Simulation summary

r²SCAN predicts that cubic Li2IrGa (space group F-43m) has an elastic constant (C11) of 133 GPa, an elastic constant (C12) of 91.8 GPa and an elastic constant (C44) of 73.0 GPa.
r²SCAN gives monoclinic Bi2Pd3O8 (space group C2/m) an elastic constant (C44) of 32.5 GPa, an elastic constant (C55) of 51.3 GPa, an elastic constant (C66) of 7.4 GPa, an elastic constant (C15) of -0.1 GPa, an elastic constant (C25) of -10.2 GPa and an elastic constant (C35) of 12.2 GPa.
r²SCAN predicts that tetragonal CrFe2Ir9 (space group P4/mmm) has an elastic constant (C11) of 471 GPa, an elastic constant (C12) of 217 GPa, an elastic constant (C13) of 225 GPa, an elastic constant (C33) of 471 GPa, an elastic constant (C44) of 225 GPa and an elastic constant (C66) of 232 GPa.
r2SCAN+rVV10 predicts that triclinic C22H24N2NiO8 (space group P-1) has an elastic constant (C45) of -13.0 GPa, an elastic constant (C46) of 6.0 GPa and an elastic constant (C56) of -13.9 GPa.
r²SCAN predicts that TaPd9Ga2 (space group P4/mmm) has an elastic constant (C11) of 247 GPa, an elastic constant (C12) of 163 GPa, an elastic constant (C13) of 154 GPa, an elastic constant (C33) of 233 GPa, an elastic constant (C44) of 90.9 GPa and an elastic constant (C66) of 97.2 GPa.
r²SCAN predicts that La2BiO5 (space group C2) has an elastic constant (C44) of 23.9 GPa, an elastic constant (C55) of 42.0 GPa, an elastic constant (C66) of 27.3 GPa, an elastic constant (C15) of -4.2 GPa, an elastic constant (C25) of -2.1 GPa and an elastic constant (C35) of -10.4 GPa.
r2SCAN+rVV10 gives triclinic C14H14ClN (space group P-1) an elastic constant (C44) of 2.6 GPa, an elastic constant (C55) of 10.2 GPa, an elastic constant (C66) of 5.1 GPa, an elastic constant (C14) of -0.3 GPa, an elastic constant (C15) of 2.2 GPa and an elastic constant (C16) of 2.0 GPa.
r²SCAN predicts that Y8Zn2In (space group C2/m) has an elastic constant (C11) of 104 GPa, an elastic constant (C12) of 27.3 GPa, an elastic constant (C13) of 22.9 GPa, an elastic constant (C22) of 88.6 GPa, an elastic constant (C23) of 23.2 GPa and an elastic constant (C33) of 101 GPa.
r2SCAN+rVV10 gives monoclinic Si2SeS3 (space group Cm) an elastic constant (C46) of 2.7 GPa.
r2SCAN+rVV10 predicts that orthorhombic SrMgN (space group Cmcm) (remark: elastically unstable) has an elastic constant (C44) of 13.3 GPa, an elastic constant (C55) of 42.4 GPa and an elastic constant (C66) of -7.6 GPa.
r²SCAN gives orthorhombic In4GaSn5 (space group Cmmm) an elastic constant (C44) of 9.1 GPa, an elastic constant (C55) of 12.1 GPa and an elastic constant (C66) of 4.9 GPa.
r²SCAN predicts that hexagonal SrMg3Rh2 (space group P6/mmm) has an elastic constant (C11) of 106 GPa, an elastic constant (C12) of 44.4 GPa, an elastic constant (C13) of 46.7 GPa, an elastic constant (C33) of 102 GPa and an elastic constant (C44) of 32.1 GPa.